Simulation summary

[PBE+D3(BJ)] beta-germanium nitride (remark: doubtful: it includes the strain energy of another functional's geometry): total energy with respect to the P31c structure = 0.94 meV atom⁻¹
[PBE] willemite-II silicon nitride: total energy with respect to the P31c structure = 98.53 meV atom⁻¹